At the r2SCAN with HSE06 band edges level, a Ge monovacancy in chalcopyrite BeGeN2 (in equilibrium with the phases into which the crystal would decompose) shows an E_f(q = 0, EF = E_VBM) of 7.39 eV, an E_f(q = -3, EF = E_VBM) of 15.12 eV and an E_f(q = -4, EF = E_VBM) of 18.97 eV.
At the r2SCAN with HSE06 band edges level, Pt on Na's site in Na2PtH6 (Fm-3m) shows a number of unpaired electrons (q = -2) of 1.